According to r²SCAN, monoclinic ordered Ta0.5Nb0.5SbO5 [Pm, No. 6] has a hole eff. mass (directional harmonic avg.) of 1.882 m_e.
At the GGA-PBEsol level, tetragonal RuFe2Ni [P4/mmm, No. 123] (keeping the RuFe2Pt lattice) shows a mean nearest-neighbour distance of 2.552 Å and an average of the 14 shortest interatomic distances from the Ni site of 2.719 Å.
According to MACE-MPA-0 (machine-learned potential), orthorhombic ordered NiGe0.5Si0.5 [Pmn21, No. 31] (remark: without LO-TO splitting) has an ω_max(Γ) of 355 1/cm.
According to PBE+D3(BJ), Ti2CS2 [I4/mmm] has a G_Hill of 43.54 GPa, a Hill-averaged Young's modulus of 107.3 GPa, an elastic constant C11 of 296.4 GPa, an elastic constant C12 of 87.26 GPa, an elastic constant C13 of 20.44 GPa and an elastic constant C33 of 36.46 GPa.